formula & symmetry & case & method & remark & result \\
\hline
HfZrMoZn (110) & P4mm & t$_{film}$ = 9.5 Å & DFT (r2SCAN) & - & mean nearest-neighbor separation 2.789 Å; distance between the top and bottom atomic planes of the slab 7.234 Å; shortest interatomic distance 2.739 Å \\
Ni$_2$SiO$_4$ & Fd-3m & substitutional hafnium impurity at the nickel site, on 1 of 8 sublattice sites & DFT-PBEsol & - & substitutional energy -5.25 eV \\
CsCl-type RhIn & - & substitutional copper impurity at the indium site, on 1 of 16 sublattice sites & DFT (r2SCAN) & - & lattice parameter a 3.189 Å; average distance from the dopant site to its 8 nearest neighbors 2.754 Å; relative change in mean atomic volume -1.430 % \\
In$_2$GaAlN$_2$P$_2$ & Pm & - & PET-OMAD-S (machine-learned potential) & - & average volume per atom 17.7 A^3/atom \\
YTiNbIr2 & I-4m2 & (100) surface, 8.6 Å film & rev-vdW-DF2 & doubtful: it includes the strain energy of another functional's geometry & surface energy γ 2.13 J m-2 \\
Cd$_3$Se$_2$Te & Imm2 & substitutional sulfur impurity at the selenium site, on 1 of 10 sublattice sites & DFT (r2SCAN) & - & lattice parameter a 4.429 Å; lattice constant b 13.28 Å; c lattice constant 6.241 Å; average distance from the dopant site to its 4 nearest neighbors 2.571 Å; relative change in mean atomic volume -0.831 % \\
Ag2CuPTe4 & I-4 & neutral Kr interstitial, 32-atom cell & DFT (r2SCAN) & doubtful: a reported test of magnetic order or of stability may not show what is said of it & greatest distance moved by any host atom 2.260 Å \\
Hf$_2$Zn$_2$Ga (100) & Cmmm & t$_{film}$ = 10.5 Å & DFT-PBEsol & - & calculated VBM–CBM gap 0.00 eV \\
Sn$_4$Sb$_2$Te$_5$Se$_3$ & P1 & - & DFT-PBEsol & - & near-Fermi-level density of states (DOS, window half-width ≈ 0.4 eV) 0.358 states/eV per atom; E$_{mix}$ (ref. Sn$_2$SbSe$_4$ and Sn$_2$SbTe$_4$, both Fdd2) 11.58 meV/atom \\
Na3Ba3PBi2 & P31m & - & r2SCAN+D3(BJ) & - & calculated largest gap near E$_F$ 0.879 eV; calculated HOMO-LUMO energy gap ΔE$_{HL}$ 0.879 eV \\
In$_6$TeS$_2$Se$_3$ & - & substitutional chlorine impurity at the selenium site (site 1 of 3) in a sheet, with 16.7% chlorine & hybrid DFT (HSE06) & doubtful & vacuum work function 4.02 eV \\
Sc$_3$Zn$_9$Al$_2$ & C2/m & substitutional zirconium impurity at the scandium site (12-fold site), on 1 of 6 sublattice sites & r2SCAN+rVV10+SOC & - & near-Fermi-level density of states (DOS, window half-width ≈ 0.4 eV) 0.426 states/eV per atom \\